We ran AM05 on SrCaAg4 in Cm (remark: doubtful: it includes the strain energy of another functional's geometry) and found that its energy of mixing from CaAg2 and SrAg2 in the Imma structure is 6.698 meV/atom.